{"compound": "polar orthorhombic HfO2", "space_group": "Pca2_1", "system": "tantalum–lanthanum defect pair (Ta(Hf)–La(Hf)), most stable geometry for each charge state", "method": "DD-r²SCAN", "remark": "not checked against measurements", "lowest principal value of the elastic dipole (positive if it expands the crystal) (charge 0) [eV]": 12.1, "middle principal value of the elastic dipole (positive if it expands the crystal) (charge 0) [eV]": 14.2, "highest principal value of the elastic dipole (positive if it expands the crystal) (charge 0) [eV]": 21.6}
{"compound": "α-cristobalite SiO2(101) with OSiMe3 and OH coverages of 2.4 and 2.4 nm⁻²", "system": "C atom (in a molecule with no bond to the surface; bonded to H, 2 C and Hf; one of 5 alike) of intact adsorbed HfCp(NMe2)3, adsorbed at an areal density of 0.61/nm²", "method": "r²SCAN+rVV10", "remark": "one of several forms of this termination", "bond length C-H [Å]": 1.08, "shortest bond length C-C [Å]": 1.41, "longest bond length C-C [Å]": 1.42, "bond length C-Hf [Å]": 2.51, "height above the adsorbate-free surface's top heavy atom [Å]": 1.7}